Calculated properties

crystal & symmetry & case & method & remark & result \\
\hline
In2GaAl2As5 & Cm & Si substituting for As (next to 1 Al and 3 In), 1 in 15 & revPBE & doubtful: it includes the strain energy of another functional's geometry & substitution energy 1.54 eV \\
Rh2 Y1 & Fd-3m, #227 & Y_Rh (q = 0) center, Y-rich environment, 24 atoms per supercell & SevenNet-l3i5 (machine-learned potential) & - & defect formation energy 0.30 eV \\
ZrMoN2 & P-6m2 & (11-20) surface, 6.0 Å film & GGA-PBE & - & mean distance to the nearest neighbour 2.069 Å; distance between the film's outermost nuclei 4.648 Å; shortest distance between two atoms 1.988 Å \\
ordered W0.5Mo0.5Si2 & - & film, in (100) orientation,, ~9 Å slab cut parallel to {110} of the tetragonal parent structure, with V occupying the outermost Mo sites & GGA-PBE & - & density of states within about 0.2 eV of the Fermi level 0.620 states/eV per atom; spin polarisation near the Fermi level -21.61 %; largest spin moment on one atom 0.819 μB \\
ordered Cd0.5Zn0.5Te(11-20) surface & P3m1, #156 & t_film = 6.8 Å & GGA-PBE & - & ionization potential 5.50 eV \\
filled skutterudite CeOs4P12 & - & As_P center, 1 of 24 replaced & DFT-LDA & - & substitution energy 0.60 eV \\
Ge1 O8 Si1 Sn2 & Cmmm, #65 & H_i (q = 0) center, 24-atom supercell, referenced to the pure elements & GGA-PBE & doubtful: it includes the strain energy of another functional's geometry & defect formation energy 1.30 eV \\
SnGeSe2 & Pmc21 & - & SevenNet-0 (machine-learned potential) & doubtful: it includes the strain energy of another functional's geometry & energy of formation -0.35 eV per atom \\
Mn3 Sn1(0001) surface & P63/mmc, #194 & t_film = 4.3 Å & DFT-LDA & doubtful: it includes the strain energy of another functional's geometry & surface energy 2.30 J/m² \\
Mg2Hg & Pnma & Al substituting for Hg, 1 in 8 & DFT-LDA & doubtful: it includes the strain energy of another functional's geometry & substitution energy 1.35 eV \\
Co2NiRuSi8 & Fmmm & neutral Ru interstitial, 24-atom cell & GGA-PBE & - & density of states within about 0.4 eV of the Fermi level 0.343 states/eV per atom \\
F6 Sc1 Y1 & Fm-3m, #225 & Zr_Y center, 1 of 4 replaced & GGA-PBEsol & - & net spin moment of the cell 1 μB; largest spin moment on one atom 0.495 μB \\
ordered Ta0.5Nb0.5N & P-6m2, #187 & - & PET-OMat-S (machine-learned potential) & without LO-TO splitting & top optical phonon 635 cm⁻¹ \\
Ag2 Cu1 Sb1 & Pmn21, #31 & - & PBE+D4 & - & calculated band gap 0.00 eV \\
Mg1 Se3 Zn2 & Imm2, #44 & - & TPSS & doubtful: it includes the strain energy of another functional's geometry & energy of formation -0.89 eV per atom \\
Al1 Ga4 In2 O12 Sc1 & P1, #1 & - & GGA-PBEsol & - & mean electron mass 0.26 electron masses \\
YSc2InN4 & Pmmm & - & DFT-LDA & - & lattice constant a 3.252 Å; lattice constant b 4.636 Å; lattice constant c 6.415 Å; density 6.005 g/cm³; mean distance to the nearest neighbour 2.274 Å; mean distance from In to its 6 nearest neighbours 2.286 Å \\
Cd2 Mg1 Te3(11-20) surface & P3m1, #156 & t_film = 9.3 Å & GGA-PBE & - & mean distance to the nearest neighbour 2.795 Å; distance between the film's outermost nuclei 7.512 Å; shortest distance between two atoms 2.763 Å \\
As3 Ga2 In1 & Cm, #8 & - & GGA-PBEsol & - & volume 24.5 Å³ per atom \\
S1 Se1 Sn2 Te2 & P3m1, #156 & Bi_Te center (site 2 of 2), 25% Bi substitution & r2SCAN+D3(BJ) & - & density of states within about 0.4 eV of the Fermi level 0.332 states/eV per atom \\
Cd1 S1 Se1 Zn1 & R3m, #160 & Al_Zn center, 1 of 7 replaced & PBE+D3 & doubtful: it includes the strain energy of another functional's geometry & substitution energy 0.34 eV \\
AuCd-type MoIr(100) surface & - & t_film = 11.1 Å & r2SCAN+rVV10 & - & work function 4.92 eV \\
ordered PtGe0.5Si0.5 & Pm, #6 & Ge_Si (q = 0) center (site 4 of 4), calculated in a cell of 32 atoms & r²SCAN & - & mean outward shift of the defect site's first shell of neighbours 0.050 Å; largest shift of a host atom 0.093 Å \\
ordered InSe0.5S0.5 & R3m, #160 & I_S center, 1 of 7 replaced & mBJ & - & calculated widest gap near the Fermi level 1.177 eV; calculated gap between filled and empty levels 0.000 eV \\
Cd1 Mg3 S3 Se1 & Pmm2, #25 & - & GGA-PBEsol & doubtful & hole mass (harmonic mean over directions) 0.766 m_e \\
Hf1 S4 V1 & Pc, #7 & - & PBEsol+U & - & net moment 0.18 μB per atom \\
Ge5 P6 Si1 & - & free-standing 2D crystal & r²SCAN & doubtful: the result may have an error that comes from the set-up or the analysis & ionization potential 5.95 eV \\
Ba1 Cu1 F1 Sb1(100) surface & P4/nmm, #129 & t_film = 6.8 Å & GGA-PBE & - & mean distance to the nearest neighbour 2.560 Å; distance between the film's outermost nuclei 5.110 Å; shortest distance between two atoms 2.499 Å \\
Zn2SiO4 & I-42d & (110) surface, 9.9 Å film & rigid-ion Morse (force field) & - & surface energy 1.41 J/m² \\
IrAl3 & C2/m & (010) surface, 5.8 Å film & DFT-LDA & - & density of states within about 0.2 eV of the Fermi level 0.441 states/eV per atom \\
HfZrO4 & Pmmn & neutral Hf-on-Zr antisite, 48-atom cell, from the pure elements & MACE-MPA-0 (machine-learned potential) & - & defect formation energy -0.61 eV \\
Ni6 Pt1(100) surface & C2/m, #12 & t_film = 10.0 Å & GGA-PBEsol & - & work function 4.79 eV \\